Within r2SCAN+rVV10, Gd-doped antipolar orthorhombic Pbca HfO<sub>2</sub> with 6.25% Gd on the cation sites and 1.56% charge-compensating O vacancies on the O sites (Hf<sub>30</sub>Gd<sub>2</sub>O<sub>63</sub> SQS supercell, one configuration, matched to the polar phase's (001) plane at +3% biaxial strain, own lowest-energy orientation) (remark: not checked against measurements) is found to have a relative energy (polar Pca2_1 film = 0) of -29.0 meV per formula unit.

In-doped polar orthorhombic ZrO<sub>2</sub> (Pca2₁) with In on 6.25% of cation sites and charge-compensating vacancies on 1.56% of O sites (Zr<sub>30</sub>In<sub>2</sub>O<sub>63</sub> SQS supercell, one configuration, matched to the polar phase's (111) plane at 0% biaxial strain, own lowest-energy orientation) was studied in r2SCAN (remark: not checked against measurements), where its relative energy (polar Pca2_1 film = 0) equals 0.0 meV per formula unit.

antipolar orthorhombic (Pbca) HfO2 with Al on 12.5% of the cation sites and compensating vacancies on 3.12% of the O sites (clamped to the polar phase's (111) plane at 0% biaxial strain, in its own lowest orientation, one quasi-random Hf28Al4O62 cell) was studied in r2SCAN+rVV10 (remark: not checked against measurements; a more distorted form of the stress-free polar phase is lower), where its relative energy (polar Pca2_1 film = 0) equals 3.7 meV per formula unit.

Sc-doped antipolar orthorhombic Pbca HfO<sub>2</sub> with 6.25% Sc on the cation sites and 1.56% charge-compensating O vacancies on the O sites (Hf<sub>30</sub>Sc<sub>2</sub>O<sub>63</sub> SQS supercell, one configuration, matched to the polar phase's (111) plane at 0% biaxial strain, own lowest-energy orientation) was studied in HSE06 on r2SCAN+rVV10 geometries (remark: not checked against measurements), where its relative energy (polar Pca2_1 film = 0) equals -10.0 meV per formula unit.

Within r2SCAN+rVV10, Sr-doped polar orthorhombic HfO<sub>2</sub> (Pca2₁) with Sr on 6.25% of cation sites and charge-compensating vacancies on 3.12% of O sites (Hf<sub>30</sub>Sr<sub>2</sub>O<sub>62</sub> SQS supercell, one configuration, matched to the polar phase's (111) plane at -2% biaxial strain, own lowest-energy orientation) (remark: not checked against measurements) is found to have a relative energy (polar Pca2_1 film = 0) of 0.0 meV per formula unit.

Zn-doped antipolar orthorhombic Pbca ZrO<sub>2</sub> with 3.12% Zn on the cation sites and 1.56% charge-compensating O vacancies on the O sites (Zr<sub>31</sub>ZnO<sub>63</sub> SQS supercell, one configuration, matched to the polar phase's (001) plane at 0% biaxial strain, own lowest-energy orientation) was studied in r2SCAN+rVV10 (remark: not checked against measurements), where its relative energy (polar Pca2_1 film = 0) equals -8.2 meV per formula unit.

Within r2SCAN, the P21/c monoclinic phase of HfO<sub>2</sub> with Ce dopants occupying 12.5% of cation sites (Hf<sub>28</sub>Ce<sub>4</sub>O<sub>64</sub> SQS supercell, one configuration, matched to the polar phase's (001) plane at -2% biaxial strain, own lowest-energy orientation) (remark: not checked against measurements; the monoclinic phase is strongly distorted) is found to have a relative energy (polar Pca2_1 film = 0) of -19.8 meV per formula unit.

P21/c Hf<sub>0.5</sub>Zr<sub>0.5</sub>O<sub>2</sub> with 3.12% of the cations replaced by Sr, charge-balanced by O vacancies at 1.56% site concentration (Zr<sub>16</sub>Hf<sub>15</sub>SrO<sub>63</sub> SQS supercell, one configuration, matched to the polar phase's (111) plane at +3% biaxial strain, own lowest-energy orientation) was studied in HSE06 on r2SCAN+rVV10 geometries (remark: not checked against measurements), where its relative energy (polar Pca2_1 film = 0) equals -39.1 meV per formula unit.

HfO<sub>2</sub> with the monoclinic P21/c structure and dual cation substitution by Al (6.25%) and Ta (6.25%) (Hf<sub>28</sub>Al<sub>2</sub>Ta<sub>2</sub>O<sub>64</sub> SQS supercell, one configuration, matched to the polar phase's (001) plane at -2% biaxial strain, own lowest-energy orientation) was studied in r2SCAN+rVV10 (remark: not checked against measurements), where its relative energy (polar Pca2_1 film = 0) equals -39.9 meV per formula unit.

antipolar orthorhombic (Pbca) Hf0.5Zr0.5O2 with Gd on 12.5% of the cation sites and compensating vacancies on 3.12% of the O sites (clamped to the polar phase's (111) plane at -2% biaxial strain, in its own lowest orientation, one quasi-random Hf14Zr14Gd4O62 cell) was studied in r2SCAN (remark: not checked against measurements), where its relative energy (polar Pca2_1 film = 0) equals 6.8 meV per formula unit.

Within HSE06 on r2SCAN+rVV10 geometries, Ca-doped antipolar orthorhombic Pbca Hf<sub>0.5</sub>Zr<sub>0.5</sub>O<sub>2</sub> with 6.25% Ca on the cation sites and 3.12% charge-compensating O vacancies on the O sites (Hf<sub>15</sub>Zr<sub>15</sub>Ca<sub>2</sub>O<sub>62</sub> SQS supercell, one configuration, matched to the polar phase's (111) plane at -2% biaxial strain, own lowest-energy orientation) (remark: not checked against measurements) is found to have a relative energy (polar Pca2_1 film = 0) of -19.9 meV per formula unit.

Within r2SCAN+rVV10, polar orthorhombic (Pca21) HfO2 with Be on 3.12% of the cation sites and compensating vacancies on 1.56% of the O sites (clamped to the polar phase's (001) plane at -2% biaxial strain, in its own lowest orientation, one quasi-random Hf31BeO63 cell) (remark: not checked against measurements) is found to have a relative energy (polar Pca2_1 film = 0) of -19.7 meV per formula unit.

Within r2SCAN+rVV10, Ti:HfO<sub>2</sub> in the non-polar Pbcn phase, 12.5% Ti on cation sites (Hf<sub>28</sub>Ti<sub>4</sub>O<sub>64</sub> SQS supercell, one configuration, matched to the polar phase's (111) plane at +2% biaxial strain, own lowest-energy orientation) (remark: not checked against measurements) is found to have a relative energy (polar Pca2_1 film = 0) of 16.3 meV per formula unit.

La- and Ta-codoped o-HfO<sub>2</sub> (Pca2₁), La at 6.25% and Ta at 6.25% of the cation sublattice (Hf<sub>28</sub>La<sub>2</sub>Ta<sub>2</sub>O<sub>64</sub> SQS supercell, one configuration, matched to the polar phase's (001) plane at +2% biaxial strain, own lowest-energy orientation) was studied in HSE06 on r2SCAN+rVV10 geometries (remark: not checked against measurements), where its relative energy (polar Pca2_1 film = 0) equals -9.4 meV per formula unit.

Within r2SCAN+rVV10, the P21/c monoclinic phase of Hf<sub>0.5</sub>Zr<sub>0.5</sub>O<sub>2</sub> with Ce dopants occupying 6.25% of cation sites (Hf<sub>15</sub>Zr<sub>15</sub>Ce<sub>2</sub>O<sub>64</sub> SQS supercell, one configuration, matched to the polar phase's (001) plane at +3% biaxial strain, own lowest-energy orientation) (remark: not checked against measurements) is found to have a relative energy (polar Pca2_1 film = 0) of -88.7 meV per formula unit.

P21/c HfO<sub>2</sub> with 6.25% of the cations replaced by Er, charge-balanced by O vacancies at 1.56% site concentration (Hf<sub>30</sub>Er<sub>2</sub>O<sub>63</sub> SQS supercell, one configuration, matched to the polar phase's (001) plane at 0% biaxial strain, own lowest-energy orientation) was studied in HSE06 on r2SCAN+rVV10 geometries (remark: not checked against measurements), where its relative energy (polar Pca2_1 film = 0) equals -46.7 meV per formula unit.

Ba-doped antipolar orthorhombic Pbca Hf<sub>0.5</sub>Zr<sub>0.5</sub>O<sub>2</sub> with 3.12% Ba on the cation sites and 1.56% charge-compensating O vacancies on the O sites (Zr<sub>16</sub>Hf<sub>15</sub>BaO<sub>63</sub> SQS supercell, one configuration, matched to the polar phase's (111) plane at +2% biaxial strain, own lowest-energy orientation) was studied in LDA (remark: not checked against measurements), where its relative energy (polar Pca2_1 film = 0) equals -3.9 meV per formula unit.

monoclinic (P21/c) Hf0.5Zr0.5O2 with uncompensated vacancies on 1.56% of the O sites (clamped to the polar phase's (001) plane at +2% biaxial strain, in its own lowest orientation, one quasi-random Hf16Zr16O63 cell) was studied in r2SCAN (remark: not checked against measurements), where its relative energy (polar Pca2_1 film = 0) equals -81.1 meV per formula unit.

antipolar orthorhombic (Pbca) HfO2 with Ca on 6.25% of the cation sites and compensating vacancies on 3.12% of the O sites (clamped to the polar phase's (111) plane at +2% biaxial strain, in its own lowest orientation, one quasi-random Hf30Ca2O62 cell) was studied in r2SCAN (remark: not checked against measurements), where its relative energy (polar Pca2_1 film = 0) equals -7.7 meV per formula unit.

Within LDA, tetragonal (P42/nmc) HfO2 with In on 6.25% of the cation sites and compensating vacancies on 1.56% of the O sites (clamped to the polar phase's (111) plane at +2% biaxial strain, in its own lowest orientation, one quasi-random Hf30In2O63 cell) (remark: the same calculation in r2SCAN+rVV10 missed its lab check; the tetragonal cell is distorted, and is tetragonal only on average) is found to have a relative energy (polar Pca2_1 film = 0) of 24.3 meV per formula unit.

P42/nmc tetragonal ZrO<sub>2</sub>, Sc on 12.5% of cation sites, compensating O vacancies on 3.12% of O sites (Zr<sub>28</sub>Sc<sub>4</sub>O<sub>62</sub> SQS supercell, one configuration, matched to the polar phase's (001) plane at 0% biaxial strain, own lowest-energy orientation) was studied in LDA (remark: the same calculation in r2SCAN+rVV10 missed its lab check), where its relative energy (polar Pca2_1 film = 0) equals -21.5 meV per formula unit.

P42/nmc tetragonal HfO<sub>2</sub>, Sc on 12.5% of cation sites, compensating O vacancies on 3.12% of O sites (Hf<sub>28</sub>Sc<sub>4</sub>O<sub>62</sub> SQS supercell, one configuration, matched to the polar phase's (001) plane at 0% biaxial strain, own lowest-energy orientation) was studied in LDA (remark: the same calculation in r2SCAN+rVV10 missed its lab check; the tetragonal cell is distorted, and is tetragonal only on average), where its relative energy (polar Pca2_1 film = 0) equals 10.0 meV per formula unit.

Within HSE06 on r2SCAN+rVV10 geometries, La-doped antipolar orthorhombic Pbca Hf<sub>0.5</sub>Zr<sub>0.5</sub>O<sub>2</sub> with 12.5% La on the cation sites and 3.12% charge-compensating O vacancies on the O sites (Hf<sub>14</sub>Zr<sub>14</sub>La<sub>4</sub>O<sub>62</sub> SQS supercell, one configuration, matched to the polar phase's (111) plane at +2% biaxial strain, own lowest-energy orientation) (remark: not checked against measurements; the polar phase is strongly distorted) is found to have a relative energy (polar Pca2_1 film = 0) of 5.3 meV per formula unit.

polar orthorhombic Hf<sub>0.5</sub>Zr<sub>0.5</sub>O<sub>2</sub> (space group 29) with a cation-site Sn fraction of 6.25% (Hf<sub>15</sub>Zr<sub>15</sub>Sn<sub>2</sub>O<sub>64</sub> SQS supercell, one configuration, matched to the polar phase's (111) plane at -2% biaxial strain, own lowest-energy orientation) was studied in LDA (remark: not checked against measurements), where its relative energy (polar Pca2_1 film = 0) equals -0.4 meV per formula unit.

P42/nmc tetragonal ZrO<sub>2</sub>, Ga on 6.25% of cation sites, compensating O vacancies on 1.56% of O sites (Zr<sub>30</sub>Ga<sub>2</sub>O<sub>63</sub> SQS supercell, one configuration, matched to the polar phase's (111) plane at +1% biaxial strain, own lowest-energy orientation) was studied in r2SCAN+rVV10 (remark: this method missed its lab check), where its relative energy (polar Pca2_1 film = 0) equals 0.2 meV per formula unit.

Y-doped polar orthorhombic Hf<sub>0.5</sub>Zr<sub>0.5</sub>O<sub>2</sub> (Pca2₁) with Y on 12.5% of cation sites and charge-compensating vacancies on 3.12% of O sites (Hf<sub>14</sub>Zr<sub>14</sub>Y<sub>4</sub>O<sub>62</sub> SQS supercell, one configuration, matched to the polar phase's (111) plane at 0% biaxial strain, own lowest-energy orientation) was studied in HSE06 on r2SCAN+rVV10 geometries (remark: not checked against measurements), where its relative energy (polar Pca2_1 film = 0) equals 0.0 meV per formula unit.

P21/c ZrO<sub>2</sub> with 6.25% of the cations replaced by Lu, charge-balanced by O vacancies at 1.56% site concentration (Zr<sub>30</sub>Lu<sub>2</sub>O<sub>63</sub> SQS supercell, one configuration, matched to the polar phase's (001) plane at -2% biaxial strain, own lowest-energy orientation) was studied in LDA (remark: not checked against measurements), where its relative energy (polar Pca2_1 film = 0) equals -20.5 meV per formula unit.

O-deficient monoclinic HfO<sub>2</sub> (P21/c) with 3.12% of O sites vacant and uncompensated (clamping: polar-phase (001) plane at +2% biaxial strain, orientation: lowest in energy for this phase, cell: Hf<sub>32</sub>O<sub>62</sub>) was studied in r2SCAN+rVV10 (remark: not checked against measurements), where its relative energy (polar Pca2_1 film = 0) equals -66.5 meV per formula unit.

Within r2SCAN+rVV10, P21/c HfO<sub>2</sub> with 6.25% of the cations replaced by Y, charge-balanced by O vacancies at 1.56% site concentration (Hf<sub>30</sub>Y<sub>2</sub>O<sub>63</sub> SQS supercell, one configuration, matched to the polar phase's (111) plane at +1% biaxial strain, own lowest-energy orientation) (remark: not checked against measurements) is found to have a relative energy (polar Pca2_1 film = 0) of 31.2 meV per formula unit.

Within LDA, o-ZrO<sub>2</sub> (Pca2₁, polar) (coherent with the (011) plane of the polar phase at 0% biaxial strain, in its own most stable orientation) (remark: not checked against measurements) is found to have a relative energy (polar Pca2_1 film = 0) of 0.0 meV per formula unit.

Sn:HfO<sub>2</sub> in the non-polar Pbcn phase, 6.25% Sn on cation sites (Hf<sub>30</sub>Sn<sub>2</sub>O<sub>64</sub> SQS supercell, one configuration, matched to the polar phase's (001) plane at 0% biaxial strain, own lowest-energy orientation) was studied in PBEsol (remark: not checked against measurements), where its relative energy (polar Pca2_1 film = 0) equals 58.7 meV per formula unit.

Within HSE06 on r2SCAN+rVV10 geometries, monoclinic Hf<sub>0.5</sub>Zr<sub>0.5</sub>O<sub>2</sub> (P21/c) (Hf<sub>16</sub>Zr<sub>16</sub>O<sub>64</sub> SQS supercell, one configuration, matched to the polar phase's (011) plane at +2% biaxial strain, own lowest-energy orientation) (remark: not checked against measurements) is found to have a relative energy (polar Pca2_1 film = 0) of 38.0 meV per formula unit.